We ran DFT (PBEsol) on SrCd₂F₆ in P3̄1m, No. 162 and found that its bulk modulus K is 60 GPa.

We ran PET-MAD-S 1.6 (machine-learned potential) on LiCdAs in P6₃mc, No. 186 and found that its bulk modulus K is 47 GPa.

We ran MEAM (force field) on MoPt₄ in I4/m, No. 87 and found that its bulk modulus K is 271 GPa.

We ran hybrid DFT (HSE06) on Zr₂AlIn in Pmmm, No. 47 and found that its bulk modulus K is 106 GPa.

When CuHg2AlTeS3 in P1 is calculated with DFT (PBEsol), the bulk modulus K is 64 GPa.

We ran PET-OMat-S (machine-learned potential) on Mg₄PdGa in I422, No. 97 and found that its bulk modulus K is 56 GPa.

We ran DFT (PBEsol) on SrZnSb in C2/m and found that its bulk modulus K is 42 GPa.

We ran DFT (PBEsol) on MgSrCu2 in P63/mmc and found that its bulk modulus K is 43 GPa.

We ran PET-MAD-S 1.6 (machine-learned potential) on LaHfAs in P4/nmm and found that its bulk modulus K is 66 GPa.

When La2GaAl in R3m is calculated with r2SCAN+D3(BJ), the bulk modulus K is 33 GPa.

We ran DFT (PBEsol) on SrCaZnBiAs in Cmc21 and found that its bulk modulus K is 43 GPa.

When ScTiCo4 in F-43m is calculated with PET-OMat-S (machine-learned potential), the bulk modulus K is 124 GPa.

We ran PET-OMat-S+D3(BJ) (machine-learned potential) on Al3AsSb2 in I-4m2 and found that its bulk modulus K is 60 GPa.

When LiScCuAl in F4̄3m, No. 216 is calculated with MACE-MPA-0 (machine-learned potential), the bulk modulus K is 74 GPa.

We ran DFT (PBEsol) on ScNi₅ in F4̄3m, No. 216 and found that its bulk modulus K is 186 GPa.

We ran PET-OMat-S+D3(BJ) (machine-learned potential) on NaInP2Se3S3 in P1 and found that its bulk modulus K is 24 GPa.